Relaxed structures from a DFT study of these cases:
- N on O's site with added F near the interface of amorphous SiO2 on amorphous InGaZnO4
- N on O's site near the interface of amorphous SiO2 on amorphous InGaZnO4

They can include metastable forms and reference structures, such as a clean host or a free molecule. Learned potentials proposed many of the starting structures, and made any amorphous part.

A periodic cell (FGa20In20NO149Si35Zn20, charge +3, net moment 1 μB), relaxed in r2SCAN:
246
Lattice="11 0 0 0 11 0 0 0 26.3236" pbc="T T T"
Si 9.378 10.134 0.105
O 4.758 10.236 0.168
O 7.691 9.979 0.26
O 6.76 1.886 0.439
O 9.842 0.582 0.508
Zn 0.566 5.755 0.451
Zn 8.868 2.153 0.578
O 4.701 3.756 0.608
O 1.622 7.459 0.566
Ga 6.304 0.151 0.743
O 2.176 2.478 0.719
O 9.671 5.981 0.923
O 2.114 10.383 0.853
In 5.506 5.769 0.971
O 10.131 9.068 1.113
O 6.733 7.45 1.21
In 8.808 7.577 1.75
Zn 3.015 3.875 1.912
Ga 0.946 8.778 1.864
O 9.068 3.309 2.119
O 1.112 4.762 2.148
In 1.887 1.018 2.193
O 6.013 10.788 2.507
Zn 4.519 9.433 2.578
O 4.231 5.446 2.668
Ga 10.725 3.643 2.775
O 2.683 8.486 2.858
O 5.925 2.804 3.135
O 10.908 7.56 3.147
O 0.708 10.302 3.158
O 0.484 2.08 3.326
Zn 7.801 2.531 3.295
O 3.479 10.947 3.401
O 3.152 2.587 3.453
O 6.976 5.468 3.547
O 8.177 8.588 3.472
Ga 5.428 4.455 3.732
Zn 3.584 6.997 3.746
Zn 7.508 10.364 3.711
Zn 0.827 5.973 3.75
In 5.029 1.189 4.04
Zn 6.743 7.34 4.038
O 8.576 0.935 4.072
O 5.078 8.26 4.231
Ga 2.203 9.854 4.169
O 10.408 4.596 4.419
In 10.625 0.639 4.592
In 9.769 8.195 4.83
O 2.33 6.189 5.019
In 8.424 4.88 5.081
Ga 2.52 2.255 5.155
O 6.348 10.951 5.242
O 1.684 0.626 5.448
O 7.276 3.175 5.472
O 4.814 4.772 5.469
O 8.113 6.885 5.59
O 2.175 9.001 5.73
O 9.901 10.008 5.75
O 4.25 2.008 5.923
Zn 5.238 9.421 5.867
In 7.952 1.214 6.22
O 10.088 1.946 6.209
Zn 10.861 3.743 6.235
O 10.907 7.072 6.209
O 1.865 3.592 6.329
Ga 3.167 5.032 6.36
Ga 1.684 7.447 6.485
Ga 5.62 3.444 6.616
Zn 6.707 6.51 6.915
O 9.361 4.836 7.177
O 6.176 8.277 7.217
O 4.11 10.28 7.167
In 2.018 10.512 7.275
O 6.19 1.826 7.49
O 6.59 4.802 7.629
O 2.674 6.34 7.583
Ga 4.558 0.949 7.697
Ga 9.916 6.582 7.696
Zn 9.927 9.879 7.682
O 4.033 3.988 7.885
O 7.922 10.75 7.959
Zn 10.476 1.736 8.198
O 9.056 8.15 8.2
O 1.435 8.676 8.296
O 0.293 0.028 8.385
O 2.81 1.335 8.439
O 8.63 2.244 8.398
Ga 7.411 9.013 8.364
Ga 2.432 3.156 8.458
Ga 8.009 3.983 8.504
O 0.594 3.29 8.824
N 5.087 7.313 8.769
O 0.141 6.12 8.987
Ga 7.103 1.203 9.14
O 4.291 8.069 9.189
In 1.943 7.027 9.454
O 5.186 0.644 9.552
Zn 5.066 4.172 9.687
O 6.699 3.141 9.758
Ga 10.663 4.538 9.845
O 8.833 4.979 9.884
Zn 0.912 9.726 9.999
O 6.925 9.003 10.143
O 3.22 3.33 10.291
In 5.066 9.863 10.607
F 3.378 6.024 10.696
O 7.729 0.65 10.839
In 3.061 1.255 10.763
O 6.099 5.767 10.762
O 2.922 10.185 10.906
O 10.347 10.426 10.862
O 1.334 8.086 11.188
O 9.805 2.653 11.298
Ga 7.887 5.816 11.318
In 8.461 9.735 11.434
In 7.737 2.635 11.502
O 0.439 4.994 11.456
Zn 2.06 3.924 11.7
Ga 10.578 1.036 11.778
O 8.809 7.34 11.845
O 1.276 1.797 11.851
Ga 4.869 6.427 11.899
O 4.707 8.252 12.117
O 5.848 2.539 12.423
In 0.178 6.92 12.482
O 5.412 10.743 12.542
O 7.967 4.452 12.617
Zn 10.149 3.986 12.736
In 2.643 8.964 12.815
O 3.564 1.482 12.918
Si 5.134 1.239 13.155
O 9.885 0.181 13.331
O 4.45 5.399 13.283
O 2.197 6.864 13.464
O 7.542 9.639 13.457
O 2.215 4.154 13.602
O 10.405 8.538 13.635
Ga 5.724 9.024 13.598
O 10.241 5.63 13.809
Zn 8.534 7.876 13.781
O 1.359 10.349 13.758
In 1.824 1.984 14.008
Si 2.995 5.527 14.033
O 10.821 2.73 14.12
Si 10.797 10.048 14.095
In 6.564 3.523 14.208
O 6.497 7.367 14.169
O 8.247 2.175 14.272
Zn 7.568 0.349 14.424
O 5.784 1.374 14.622
O 4.111 9.235 14.554
Si 9.577 2.603 15.136
Si 9.772 5.539 15.345
O 6.387 4.991 15.507
Si 6.86 6.502 15.522
O 8.54 6.634 15.469
O 3.287 5.642 15.613
O 9.172 4.078 15.684
O 10.345 10.117 15.667
O 2.172 2.01 15.963
Si 4.054 9.628 16.165
O 9.868 1.599 16.349
O 0.032 5.825 16.267
O 5.485 10.358 16.4
O 2.782 10.528 16.511
O 7.929 10.898 16.471
Si 9.567 0.052 16.721
O 6.409 7.261 16.854
O 4.368 3.657 16.991
Si 3.512 5.027 17.093
O 4.051 8.347 17.125
Si 2.464 0.999 17.16
Si 6.52 0.157 17.338
O 6.247 1.748 17.404
O 2.031 4.819 17.73
Si 0.568 5.514 17.758
Si 5.146 7.412 17.87
Si 4.918 2.511 17.988
O 3.755 1.395 18.075
O 4.387 6.003 18.055
O 1.221 0.925 18.176
O 9.925 10.732 18.241
O 0.627 6.99 18.401
O 10.523 4.558 18.537
O 6.583 10.536 18.815
Si 10.928 0.711 19.098
O 5.776 8.055 19.223
O 10.066 2.061 19.324
O 5.337 3.142 19.411
O 2.661 8.055 19.707
Si 10.325 3.574 19.809
Si 1.195 7.38 19.845
Si 5.917 9.539 19.912
O 4.394 9.932 20.305
O 0.355 0.065 20.496
O 3.132 4.048 20.464
O 0.221 8.44 20.57
O 0.667 3.515 20.694
Si 4.712 3.879 20.699
O 9.096 4.112 20.737
O 1.323 6.036 20.715
O 5.3 5.377 20.907
Si 3.393 8.829 20.932
Si 1.78 4.561 21.157
O 6.736 9.635 21.291
Si 0.683 9.766 21.388
O 4.143 7.692 21.828
O 2.256 9.621 21.762
O 4.971 3.002 22.029
Si 5.068 6.401 22.138
Si 8.835 3.94 22.322
O 6.539 6.924 22.513
O 7.537 3.036 22.592
O 6.085 0.795 22.794
O 1.951 4.64 22.757
O 10.886 9.867 22.765
Si 6.778 10.331 22.778
O 8.969 8.034 22.871
Si 6.107 2.388 22.995
O 10.185 3.352 22.984
O 8.362 10.605 23.043
O 8.607 5.384 23.112
Si 7.932 6.879 23.279
O 4.406 5.54 23.372
Si 9.472 9.499 23.4
Si 2.972 4.998 23.939
O 6.142 9.396 23.917
O 5.757 2.778 24.538
Si 10.63 3.356 24.542
O 0.795 2.264 24.786
O 3.039 3.626 24.817
O 2.422 6.261 24.822
O 7.683 6.944 24.896
O 9.699 9.489 24.991
O 10.983 4.843 25.127
O 2.882 9.028 25.11
O 3.04 0.856 25.166
O 9.19 3.107 25.297
Si 2.288 2.305 25.421
In 8.773 5.198 25.588
In 6.259 8.422 25.677
Si 2.829 7.523 25.758
Si 3.176 10.414 25.931
Si 5.972 3.187 26.083
O 4.387 7.258 26.244
O 6.917 4.523 26.251

A periodic cell (FGa20In20NO149Si35Zn20, charge +1, net moment 1 μB), relaxed in r2SCAN:
246
Lattice="11 0 0 0 11 0 0 0 26.3236" pbc="T T T"
Si 9.351 10.091 0.118
O 7.662 9.984 0.207
O 6.77 1.91 0.414
O 9.828 0.551 0.466
O 1.551 7.504 0.525
Zn 8.891 2.142 0.598
O 4.675 3.753 0.567
Zn 0.492 5.783 0.557
Ga 6.296 0.177 0.688
O 2.164 2.541 0.727
O 2.206 10.479 0.838
In 5.399 5.799 0.886
O 9.589 6.021 0.967
O 6.649 7.456 1.134
O 10.026 9.03 1.177
In 8.646 7.547 1.853
Ga 0.875 8.706 1.932
Zn 2.98 3.91 1.968
O 9.054 3.302 2.119
In 1.893 1.033 2.191
O 1.064 4.778 2.212
O 5.979 10.794 2.438
O 4.241 5.457 2.635
Zn 4.548 9.402 2.672
O 2.669 8.475 2.842
Ga 10.675 3.656 2.853
O 5.929 2.895 3.068
O 10.914 7.514 3.15
O 0.702 10.28 3.138
O 0.466 2.074 3.33
O 3.129 2.542 3.421
Zn 7.812 2.59 3.374
O 3.489 10.934 3.422
O 8.121 8.566 3.579
Ga 5.496 4.552 3.725
Zn 7.467 10.353 3.664
O 6.987 5.627 3.824
Zn 3.594 6.999 3.755
Zn 0.758 5.935 3.915
O 8.576 0.896 4.019
In 5.029 1.253 3.958
Ga 2.198 9.845 4.164
O 5.073 8.251 4.255
O 10.317 4.564 4.492
In 10.609 0.643 4.601
Zn 6.82 7.444 4.66
In 9.839 8.208 4.825
O 2.36 6.177 4.998
Ga 2.511 2.209 5.14
O 6.292 10.968 5.165
O 1.66 0.589 5.44
O 7.274 3.072 5.381
O 4.739 4.679 5.412
In 8.31 4.915 5.388
O 2.291 8.995 5.727
O 8.449 6.933 5.814
Zn 5.125 9.476 5.846
O 9.973 10.007 5.762
O 4.236 1.935 5.882
In 7.914 1.153 6.16
O 0.03 7.077 6.165
O 10.022 1.889 6.268
O 1.817 3.541 6.26
Zn 10.827 3.688 6.274
Ga 3.107 4.974 6.308
Ga 5.58 3.396 6.566
Ga 1.75 7.488 6.563
O 6.332 8.259 6.852
O 6.748 4.8 7.293
O 9.452 4.796 7.303
O 4.118 10.243 7.26
In 2.009 10.516 7.291
O 6.179 1.803 7.464
Zn 5.967 6.535 7.513
O 2.619 6.232 7.575
Ga 9.876 6.662 7.56
Ga 4.533 0.95 7.704
Zn 9.951 9.915 7.695
O 4.011 3.902 7.779
O 7.909 10.749 7.864
Ga 7.418 8.961 8.142
Zn 10.405 1.746 8.291
O 9.121 8.227 8.257
O 1.498 8.678 8.27
O 0.287 0.047 8.45
O 2.781 1.319 8.404
O 8.572 2.273 8.536
Ga 2.411 3.135 8.454
Ga 7.941 4.021 8.524
O 0.572 3.335 8.78
O 0.136 6.284 8.949
N 4.807 6.432 9.01
Ga 7.055 1.113 9.077
O 5.155 0.572 9.529
In 2.063 7.039 9.487
O 4.196 7.554 9.505
Zn 4.915 4.44 9.637
O 6.536 3.327 9.679
Ga 10.675 4.692 9.713
O 8.82 4.939 9.938
O 6.864 8.95 9.917
Zn 0.894 9.707 10.017
O 3.172 3.297 10.252
In 4.9 9.598 10.319
O 7.708 0.638 10.752
In 3.102 1.226 10.774
O 2.861 10.154 10.818
O 10.314 10.337 10.948
O 6.205 5.838 11.012
F 3.142 5.836 11.065
O 1.322 8.075 11.206
In 8.362 9.671 11.239
In 7.733 2.696 11.286
O 9.778 2.511 11.389
O 0.377 4.971 11.409
Ga 7.965 5.82 11.412
Zn 2.069 4.014 11.656
Ga 10.571 0.937 11.868
O 1.285 1.677 11.891
Ga 4.82 6.427 11.946
O 8.891 7.359 11.85
O 4.641 8.248 12.123
O 5.384 10.684 12.328
O 5.94 2.491 12.379
In 0.153 6.907 12.47
O 8.059 4.381 12.624
Zn 10.172 3.909 12.711
In 2.633 8.933 12.801
O 3.646 1.485 12.895
Si 5.221 1.147 13.042
O 7.557 9.639 13.3
O 4.462 5.467 13.404
O 9.905 0.146 13.477
O 2.153 6.872 13.527
Ga 5.722 9.088 13.483
O 2.232 4.158 13.577
O 10.286 5.572 13.805
Zn 8.539 7.938 13.767
O 10.434 8.481 13.752
O 1.384 10.295 13.794
In 1.885 2 13.973
In 6.66 3.487 14.122
Si 2.974 5.541 14.064
O 10.881 2.729 14.168
O 6.527 7.446 14.193
Si 10.838 9.991 14.183
Zn 7.762 0.332 14.275
O 8.309 2.187 14.393
O 5.907 1.178 14.496
O 4.147 9.311 14.514
Si 9.655 2.615 15.203
Si 9.812 5.544 15.334
O 6.436 4.966 15.418
O 8.564 6.62 15.438
Si 6.884 6.487 15.477
O 3.207 5.629 15.66
O 9.268 4.088 15.77
O 10.428 10.082 15.771
O 2.216 1.98 15.947
Si 4.094 9.634 16.126
O 0.058 5.89 16.269
O 9.957 1.594 16.407
O 5.512 10.346 16.437
O 2.819 10.506 16.545
O 7.986 10.905 16.465
Si 9.613 0.053 16.758
O 6.443 7.164 16.864
O 4.36 3.685 17.022
O 4.087 8.306 17.027
Si 3.486 5.04 17.129
Si 2.497 0.986 17.157
Si 6.568 0.186 17.293
O 6.261 1.776 17.345
O 2.012 4.832 17.794
Si 0.563 5.562 17.759
Si 5.165 7.408 17.83
Si 4.942 2.518 17.972
O 3.784 1.401 18.077
O 4.363 6.028 18.085
O 1.263 0.918 18.196
O 9.941 10.751 18.296
O 0.64 7.041 18.403
O 10.496 4.63 18.547
O 6.634 10.607 18.797
Si 10.962 0.735 19.115
O 5.785 8.115 19.163
O 10.116 2.099 19.325
O 5.381 3.131 19.403
O 2.689 8.167 19.656
Si 10.327 3.62 19.8
Si 1.253 7.438 19.822
Si 5.964 9.588 19.866
O 4.453 9.992 20.308
O 3.15 3.99 20.45
O 0.373 0.101 20.53
O 0.27 8.462 20.589
O 0.665 3.597 20.686
Si 4.733 3.863 20.684
O 9.091 4.118 20.74
O 1.465 6.091 20.671
O 5.279 5.377 20.887
Si 3.435 8.891 20.905
Si 1.825 4.595 21.125
O 6.808 9.663 21.235
Si 0.718 9.794 21.407
O 4.163 7.72 21.773
O 2.3 9.669 21.756
O 5.005 2.999 22.017
Si 5.075 6.424 22.104
Si 8.845 3.958 22.329
O 6.561 6.927 22.438
O 7.563 3.031 22.6
O 1.971 4.679 22.722
Si 6.823 10.326 22.738
O 6.128 0.791 22.781
O 10.923 9.857 22.79
O 8.991 8.033 22.856
Si 6.132 2.384 22.993
O 10.199 3.4 23.005
O 8.6 5.401 23.097
O 8.401 10.597 23.051
Si 7.928 6.894 23.256
O 4.408 5.596 23.358
Si 9.503 9.482 23.419
O 6.168 9.348 23.822
Si 2.955 5.084 23.92
O 5.755 2.781 24.523
Si 10.618 3.418 24.575
O 2.37 6.378 24.721
O 0.793 2.337 24.801
O 3.01 3.735 24.829
O 7.646 6.961 24.86
O 9.718 9.438 25.009
O 3.045 0.957 25.124
O 2.824 9.116 25.076
O 10.955 4.907 25.169
O 9.183 3.145 25.321
Si 2.289 2.393 25.434
In 8.74 5.24 25.616
In 6.213 8.463 25.636
Si 2.752 7.607 25.713
Si 3.196 10.503 25.879
Si 5.966 3.202 26.072
O 6.877 4.561 26.223
O 4.306 7.312 26.19
O 4.809 10.301 26.295

A periodic cell (FGa20In20NO149Si35Zn20, charge +2), relaxed in r2SCAN:
246
Lattice="11 0 0 0 11 0 0 0 26.3236" pbc="T T T"
Si 9.364 10.098 0.117
O 7.677 9.979 0.23
O 6.77 1.896 0.425
O 9.85 0.549 0.489
Zn 0.504 5.763 0.506
Zn 8.889 2.129 0.578
O 4.679 3.742 0.583
O 1.543 7.494 0.55
Ga 6.295 0.162 0.696
O 2.136 2.528 0.716
In 5.41 5.787 0.891
O 9.607 5.997 0.941
O 2.251 10.47 0.863
O 6.651 7.449 1.145
O 10.046 9.025 1.163
In 8.674 7.541 1.795
Zn 2.964 3.89 1.935
Ga 0.839 8.689 1.954
O 9.048 3.29 2.105
In 1.873 1.027 2.186
O 1.051 4.773 2.199
O 5.945 10.751 2.439
O 4.202 5.442 2.627
Zn 4.481 9.391 2.644
Ga 10.666 3.644 2.831
O 2.618 8.454 2.871
O 5.902 2.817 3.062
O 0.683 10.291 3.127
O 10.845 7.529 3.206
Zn 7.79 2.569 3.332
O 0.465 2.08 3.351
O 3.119 2.538 3.418
O 8.092 8.54 3.519
O 3.461 10.91 3.451
Zn 7.465 10.337 3.636
Ga 5.442 4.475 3.675
O 6.975 5.502 3.658
Zn 3.537 6.963 3.744
Zn 0.734 5.939 3.85
O 8.559 0.888 3.992
In 5.011 1.198 3.971
Ga 2.156 9.838 4.179
Zn 6.714 7.331 4.325
O 5.019 8.223 4.254
O 10.302 4.571 4.478
In 10.585 0.615 4.578
In 9.69 8.146 4.894
O 2.293 6.164 5.021
Ga 2.489 2.204 5.128
O 6.31 10.942 5.169
In 8.306 4.897 5.306
O 1.63 0.593 5.444
O 7.267 3.067 5.368
O 4.742 4.679 5.386
O 2.128 8.983 5.738
O 9.846 9.998 5.74
O 8.114 6.911 5.755
O 4.229 1.943 5.88
Zn 5.192 9.436 5.853
In 7.911 1.123 6.143
O 10.005 1.887 6.242
Zn 10.81 3.686 6.249
O 1.814 3.537 6.288
Ga 3.124 4.974 6.306
O 10.92 7.078 6.251
Ga 5.587 3.376 6.523
Ga 1.697 7.434 6.541
O 6.223 8.39 7.128
O 4.083 10.269 7.168
O 6.717 4.744 7.336
O 9.423 4.827 7.272
Zn 6.43 6.58 7.332
In 2.005 10.496 7.282
O 6.194 1.801 7.454
O 2.7 6.275 7.569
Ga 4.546 0.936 7.68
Zn 9.921 9.89 7.666
O 4.005 3.903 7.768
Ga 9.946 6.607 7.751
O 7.947 10.774 7.934
Zn 10.414 1.708 8.242
O 9.099 8.181 8.275
O 1.542 8.65 8.33
Ga 7.423 9.024 8.311
O 0.282 0.006 8.401
O 2.796 1.308 8.423
Ga 2.397 3.12 8.417
O 8.611 2.287 8.546
Ga 7.981 4.018 8.517
O 0.565 3.283 8.794
O 0.227 6.177 9.024
Ga 7.087 1.175 9.097
N 5.161 6.492 9.081
O 4.445 7.476 9.367
O 5.194 0.601 9.512
Zn 4.936 4.367 9.543
In 2.125 7.014 9.497
O 6.581 3.319 9.696
Ga 10.7 4.584 9.81
O 8.852 5.004 9.905
Zn 0.899 9.679 9.999
O 6.931 9.002 10.095
O 3.182 3.323 10.224
In 5.002 9.727 10.449
In 3.078 1.246 10.743
O 7.722 0.695 10.801
O 2.925 10.164 10.845
O 6.21 5.943 10.914
O 10.354 10.408 10.898
F 3.276 5.871 10.999
O 1.374 8.075 11.207
O 9.8 2.618 11.348
In 7.732 2.729 11.349
Ga 7.99 5.872 11.376
In 8.431 9.77 11.374
O 0.431 4.97 11.462
Zn 2.117 3.993 11.675
Ga 10.585 1.018 11.813
O 1.293 1.749 11.862
O 8.926 7.384 11.866
Ga 4.89 6.425 12.022
O 4.671 8.25 12.116
O 5.909 2.528 12.386
O 5.431 10.711 12.408
In 0.195 6.918 12.477
O 8.009 4.455 12.612
Zn 10.183 3.954 12.746
In 2.652 8.961 12.811
O 3.624 1.476 12.873
Si 5.2 1.196 13.068
O 9.903 0.172 13.386
O 4.497 5.389 13.402
O 7.571 9.651 13.41
O 2.216 6.858 13.499
Ga 5.741 9.072 13.53
O 2.249 4.145 13.591
O 10.476 8.525 13.713
O 10.282 5.614 13.813
Zn 8.583 7.935 13.788
O 1.396 10.365 13.77
In 1.873 1.976 13.979
Si 3.002 5.519 14.069
O 6.511 7.394 14.139
Si 10.842 10.048 14.136
O 10.869 2.732 14.158
In 6.611 3.509 14.158
O 8.293 2.207 14.345
Zn 7.681 0.365 14.364
O 5.854 1.284 14.538
O 4.146 9.289 14.525
Si 9.631 2.632 15.183
Si 9.806 5.565 15.344
O 8.561 6.653 15.438
O 6.443 4.98 15.465
Si 6.878 6.503 15.476
O 9.24 4.107 15.738
O 3.241 5.64 15.657
O 10.406 10.139 15.713
O 2.207 2.002 15.947
Si 4.085 9.646 16.139
O 0.053 5.889 16.276
O 9.917 1.624 16.397
O 5.511 10.365 16.412
O 2.809 10.528 16.518
O 7.97 10.92 16.463
Si 9.602 0.076 16.744
O 6.424 7.233 16.827
O 4.364 3.684 17.023
Si 3.5 5.045 17.132
O 4.072 8.339 17.065
Si 2.488 1.001 17.154
Si 6.554 0.188 17.309
O 6.259 1.778 17.365
O 2.021 4.844 17.782
Si 0.567 5.562 17.768
Si 5.165 7.426 17.836
Si 4.936 2.522 17.986
O 3.779 1.401 18.072
O 4.386 6.033 18.074
O 1.251 0.929 18.183
O 9.942 10.754 18.271
O 0.636 7.041 18.407
O 10.503 4.619 18.544
O 6.622 10.59 18.798
Si 10.955 0.737 19.109
O 5.799 8.103 19.174
O 10.103 2.095 19.32
O 5.365 3.133 19.417
O 2.686 8.146 19.672
Si 10.319 3.615 19.803
Si 1.242 7.432 19.833
Si 5.962 9.576 19.881
O 4.448 9.977 20.309
O 0.37 0.096 20.517
O 3.134 3.995 20.454
O 0.262 8.463 20.59
O 0.654 3.585 20.694
Si 4.715 3.863 20.699
O 9.079 4.121 20.732
O 1.434 6.081 20.678
O 5.265 5.375 20.903
Si 3.428 8.882 20.916
Si 1.808 4.59 21.136
O 6.809 9.659 21.243
Si 0.712 9.796 21.405
O 4.158 7.72 21.793
O 2.294 9.671 21.757
O 4.979 2.995 22.032
Si 5.067 6.421 22.122
Si 8.829 3.957 22.321
O 6.555 6.922 22.453
O 7.54 3.043 22.596
O 1.962 4.679 22.733
Si 6.821 10.327 22.745
O 6.119 0.788 22.778
O 10.917 9.867 22.786
O 8.986 8.036 22.863
Si 6.116 2.38 22.995
O 10.182 3.382 22.986
O 8.6 5.399 23.104
O 8.397 10.604 23.055
Si 7.925 6.895 23.263
O 4.4 5.596 23.378
Si 9.5 9.489 23.416
O 6.173 9.347 23.83
Si 2.948 5.074 23.933
O 5.748 2.764 24.532
Si 10.614 3.392 24.551
O 0.79 2.312 24.775
O 3.007 3.719 24.834
O 2.365 6.355 24.76
O 7.649 6.957 24.87
O 9.72 9.449 25.007
O 3.044 0.942 25.125
O 10.955 4.88 25.144
O 2.818 9.101 25.09
O 9.179 3.123 25.304
Si 2.279 2.373 25.421
In 8.739 5.217 25.593
In 6.211 8.457 25.64
Si 2.748 7.597 25.738
Si 3.206 10.491 25.879
Si 5.965 3.187 26.077
O 6.878 4.545 26.223
O 4.302 7.311 26.224
O 4.823 10.286 26.282

A periodic cell (FGa20In20NO149Si35Zn20, charge +2, net moment 2 μB), relaxed in r2SCAN:
246
Lattice="11 0 0 0 11 0 0 0 26.3236" pbc="T T T"
Si 9.326 10.093 0.101
O 7.632 9.979 0.177
O 4.703 10.266 0.167
O 9.786 0.558 0.446
O 6.72 1.897 0.385
Zn 0.476 5.766 0.502
O 1.556 7.462 0.502
Zn 8.827 2.142 0.554
O 4.66 3.764 0.569
Ga 6.284 0.164 0.691
O 2.178 2.48 0.697
O 2.023 10.393 0.765
In 5.445 5.803 0.904
O 9.572 5.998 0.964
O 6.668 7.483 1.167
O 10.014 9.058 1.177
Ga 0.921 8.752 1.828
Zn 3.032 3.858 1.911
In 8.682 7.561 1.869
In 1.882 0.99 2.139
O 1.082 4.698 2.125
O 9.067 3.174 2.167
Zn 4.629 9.412 2.521
O 6.095 10.827 2.471
O 4.324 5.417 2.659
O 2.74 8.493 2.741
Ga 10.719 3.568 2.795
O 10.953 7.509 3.055
O 0.756 10.248 3.132
O 6.063 2.855 3.181
O 3.527 10.956 3.232
O 0.52 2.017 3.35
O 3.233 2.568 3.434
Zn 7.914 2.403 3.461
Zn 3.723 7.059 3.615
Zn 0.783 5.904 3.74
O 8.192 8.52 3.671
Ga 5.541 4.51 3.755
Zn 7.413 10.255 3.803
In 5.045 1.215 3.928
O 7.004 5.618 3.912
Ga 2.308 9.839 4.081
O 8.623 0.738 4.228
O 5.174 8.286 4.171
O 10.37 4.51 4.421
In 10.711 0.541 4.631
O 2.399 6.227 4.763
Zn 6.837 7.412 4.796
In 9.971 8.16 4.792
Ga 2.602 2.212 5.136
O 6.184 10.927 5.24
In 8.446 4.918 5.268
O 1.848 0.547 5.368
O 7.419 3.047 5.529
O 4.801 4.576 5.485
O 2.737 9.008 5.634
O 10.719 9.77 5.803
O 8.585 6.919 5.86
Zn 5.045 9.406 5.876
O 4.34 1.963 5.951
Ga 3.073 5.017 5.991
O 1.848 3.617 6.081
O 0.19 6.894 6.057
Zn 10.879 3.575 6.189
In 7.981 1.071 6.331
O 10.199 1.767 6.298
Ga 1.868 7.546 6.37
Ga 5.8 3.303 6.519
O 6.169 7.966 6.886
O 9.466 4.672 7.212
O 3.107 6.426 7.245
In 1.994 10.445 7.2
O 8.232 10.314 7.408
Ga 9.991 6.529 7.457
O 6.17 1.697 7.629
O 4.237 10.093 7.608
Ga 4.508 0.917 7.715
O 6.576 4.54 7.734
Zn 10.106 9.653 7.673
Zn 4.838 7.071 7.868
O 3.636 3.954 7.956
O 1.527 8.544 8
Ga 7.513 8.698 7.95
O 2.725 1.275 8.1
Zn 10.377 1.497 8.309
O 9.217 7.982 8.323
O 8.538 2.03 8.38
Ga 8.161 3.857 8.493
O 0.37 10.88 8.519
O 0.408 6.031 8.721
Ga 2.165 2.834 8.756
O 0.396 3.166 8.844
N 4.054 4.793 8.809
Ga 6.87 1.379 9.401
In 2.053 7.121 9.428
Zn 5.77 4.562 9.642
O 4.153 7.603 9.622
O 6.819 9.045 9.644
O 4.998 0.719 9.723
Ga 10.725 4.671 9.735
O 8.9 4.979 9.839
In 4.759 9.607 9.883
O 6.913 3.151 10.015
Zn 0.936 9.895 10.2
O 3.015 3.064 10.361
O 6.223 6.093 10.69
O 7.609 0.595 10.873
O 2.854 10.221 10.871
F 3.044 5.837 10.973
In 8.349 9.607 11.015
O 10.267 10.463 10.953
O 1.282 8.136 11.126
In 3.347 1.214 11.195
Ga 7.971 5.818 11.294
O 0.416 5.006 11.403
O 9.709 2.55 11.49
Ga 4.716 6.783 11.475
Zn 2.08 4.021 11.691
O 8.939 7.32 11.716
In 7.678 2.49 11.933
Ga 10.575 0.992 11.972
O 1.298 1.709 12.06
O 4.758 8.574 12.075
O 5.607 2.431 12.366
In 0.146 6.962 12.444
O 7.67 4.557 12.614
Zn 10.299 3.937 12.707
In 2.683 9.018 12.843
O 7.594 9.504 12.96
O 4.521 5.735 13.098
O 3.57 1.098 13.279
O 2.169 6.933 13.443
O 9.9 0.121 13.524
O 2.397 4.21 13.561
Zn 8.504 7.895 13.642
Ga 5.761 9.225 13.612
Si 5.1 1.544 13.666
O 10.159 5.594 13.717
O 10.393 8.451 13.748
O 5.933 0.148 13.76
O 1.336 10.247 13.816
In 5.983 4.258 13.928
Zn 7.905 0.172 14.032
Si 3.074 5.661 13.954
In 1.82 2.062 14.127
O 8.16 2.115 14.122
O 10.781 2.751 14.184
Si 10.812 9.94 14.227
O 6.581 7.714 14.398
O 4.062 9.223 14.562
O 5.171 2.596 14.853
Si 9.418 2.598 15.067
Si 9.719 5.519 15.279
O 3.427 5.694 15.525
O 8.611 6.715 15.487
O 9.05 4.087 15.607
O 6.347 5.308 15.586
Si 6.949 6.758 15.674
O 10.367 10.059 15.793
O 2.053 2.093 16.087
Si 4.02 9.713 16.138
O 0.025 5.76 16.168
O 9.716 1.591 16.289
O 5.373 10.577 16.321
O 7.884 10.81 16.439
O 2.723 10.582 16.505
Si 9.493 0.047 16.725
O 4.369 3.753 17.09
Si 3.575 5.136 17.055
O 6.578 7.474 17.06
Si 2.442 1.035 17.215
O 4.14 8.484 17.161
Si 6.499 0.196 17.278
O 6.293 1.791 17.413
O 2.071 4.975 17.646
Si 0.571 5.568 17.67
Si 5.204 7.534 17.928
Si 4.952 2.549 17.969
O 4.436 6.126 18.011
O 3.777 1.435 18.06
O 1.24 0.903 18.28
O 0.582 7.053 18.315
O 9.861 10.797 18.26
O 10.563 4.603 18.495
O 6.497 10.534 18.751
Si 10.883 0.743 19.114
O 10.055 2.119 19.297
O 5.376 3.127 19.426
O 5.711 8.098 19.364
O 2.619 8.148 19.647
Si 10.329 3.63 19.765
Si 1.169 7.431 19.76
Si 5.877 9.623 19.936
O 3.124 4.044 20.399
O 4.359 10.009 20.368
O 0.23 0.09 20.537
O 0.179 8.452 20.528
O 1.349 6.071 20.603
O 0.654 3.557 20.673
Si 4.702 3.887 20.666
O 9.104 4.175 20.699
O 5.257 5.399 20.875
Si 3.342 8.876 20.909
Si 1.786 4.602 21.084
O 6.744 9.768 21.283
Si 0.614 9.773 21.374
O 2.19 9.647 21.74
O 4.056 7.704 21.797
O 4.94 3.037 22.021
Si 5.017 6.436 22.091
Si 8.818 3.976 22.276
O 6.488 6.98 22.445
O 7.525 3.056 22.517
O 1.953 4.697 22.684
O 10.841 9.835 22.77
Si 6.749 10.381 22.801
O 6.071 0.849 22.853
O 8.911 8.045 22.851
Si 6.095 2.446 22.974
O 10.155 3.4 22.978
O 8.549 5.407 23.068
O 8.327 10.61 23.143
Si 7.866 6.891 23.232
O 4.397 5.574 23.35
Si 9.438 9.48 23.428
Si 2.953 5.027 23.889
O 6.053 9.418 23.881
O 5.768 2.895 24.504
Si 10.582 3.403 24.542
O 0.751 2.317 24.792
O 3 3.652 24.769
O 2.381 6.287 24.756
O 7.594 6.936 24.846
O 9.698 9.401 25.014
O 3.004 0.878 25.121
O 10.921 4.897 25.13
O 2.852 9.046 25.062
O 9.146 3.147 25.299
Si 2.261 2.333 25.394
In 8.727 5.249 25.585
In 6.214 8.438 25.632
Si 2.771 7.539 25.703
Si 3.128 10.433 25.889
Si 5.953 3.218 26.068
O 4.326 7.274 26.201
O 6.901 4.544 26.302
